DFT results

According to RPBE//r2SCAN+rVV10, the reaction O-H* + MgCp2 → O-Mg(C5H5)* + CpH (first ligand exchange) on OH/H-terminated Si(100)-(2×1) (one of each per dimer, all OH on the same side of the dimer row) (lateral cell size 1.18 nm²) (remark: not checked against measurements; a ligand has slipped in that state) has an E(pre-reaction complex) − E(surface) − E(gas-phase reactant) of 0.68 eV.
According to HSE06-D3(BJ)//r2SCAN+rVV10 with a ωB97M-V cluster correction, the reaction B2H6(g) → BH3* + BH3(g) (dissociative adsorption) at the two atoms of one dimer (bare Ge and bare Ge) on otherwise H-covered Si(001)-2×1, with its top two layers of Ge (lateral cell area of 2.36 nm²) (remark: not checked against measurements) has an adsorption energy before reaction, E(adsorbed) − E(separated) of -0.40 eV and an energy change on going from the separated reactants to the separated products of 0.59 eV.
At the RPBE//r2SCAN+rVV10 level, the reaction O-H* + Sn(NMe2)4 → O-Sn(NMe2)3* + HNMe2 (first ligand exchange) on amorphous SiO₂ with 4.1×10¹⁴ OH/cm² (lateral cell area of 1.45 nm²) (remark: not checked against measurements; one patch of a glass that a learned potential made) shows an adsorption energy before reaction, E(adsorbed) − E(separated) of -0.36 eV, an energy change on going from the separated reactants to the separated products of -0.68 eV, an energy of the separated products relative to the separated reactants, at the best site found of -0.76 eV, a reaction energy ΔE, separated reactants → adsorbed products (before desorption) of -0.22 eV and an energy cost of desorbing the gaseous product from the surface of -0.46 eV.
According to rev-vdW-DF2//r2SCAN+rVV10, the ligand transfer O* + NbCl5 → O-NbCl4* + Cl*, which hands Cl to a top Hf atom (originally bonded to 6 O) on bare monoclinic HfO2(-111) (1.31 nm² cell) (remark: not checked against measurements) has an E_ads of the reactant prior to reaction (more negative = stronger binding) of -2.89 eV, a product energy with respect to the separated reactants of -3.03 eV and a reaction energy relative to the separated reactants, at the most favorable site found of -3.22 eV.
According to RPBE//r2SCAN+rVV10, the reaction N-H* + SiH2I2 → N-SiHI2* + H2 (first ligand exchange) on β-Si₃N₄(0001) surface with 6.0 NH₂/nm² and 6.0 NH/nm² (lateral cell size 1.50 nm²) (remark: not checked against measurements) has an E(pre-reaction complex) − E(surface) − E(gas-phase reactant) of 0.28 eV, a final-state energy with the by-product desorbed, referenced to the isolated reactants of -0.26 eV, a ΔE (separated reactants → adsorbed products, before desorption) of -0.23 eV and a ΔE for desorption of the volatile product of -0.03 eV.
According to r2SCAN+rVV10, the reaction C3H8(g) → CH(CH3)2* + H* (dissociative adsorption; CH(CH3)2 goes to the Si atom and H to the C atom) at two bonded surface atoms (bare Si and bare C) on otherwise H-covered 4H-SiC(11-20) (1.07 nm² cell) (remark: not checked against measurements) has an adsorption energy before reaction, E(adsorbed) − E(separated) of -0.42 eV and an E_rxn (product vs. separated reactants) of -2.39 eV.
At the HSE06-D3(BJ)//r2SCAN+rVV10 level, the reaction O-H* + AlCl3 → O-AlCl2* + HCl (first ligand exchange) on hydroxylated α-Al₂O₃(0001) with 15.3 bridging OH/nm² (lateral cell area of 1.37 nm²) (remark: not checked against measurements) shows an adsorption energy before reaction, E(adsorbed) − E(separated) of -3.19 eV, an energy change on going from the separated reactants to the separated products of -1.80 eV, an energy of the separated products relative to the separated reactants, at the best site found of -2.03 eV, a reaction energy ΔE, separated reactants → adsorbed products (before desorption) of -2.39 eV and an energy cost of desorbing the gaseous product from the surface of 0.59 eV.